DFT results

PBEsol predicts that V₂NbMo (P4/mmm) has a volume per atom of 15 A^3/atom.